First-principles data

optPBE-vdW run on CsTcCl6 in R-3m, Ba substituting for Cs, 1 in 4 (remark: doubtful: the average over energy may be far from the value at the Fermi level itself, and can even change the other way) finished: density of electronic states g(E) within roughly 0.4 eV on either side of the Fermi level = 0.906 states/eV per atom
LAK run on monoclinic Si2C in P2/m, no. 10, C_i^{×} defect, 24-atom simulation cell finished: density of electronic states g(E) within roughly 0.4 eV on either side of the Fermi level = 0.131 states/eV per atom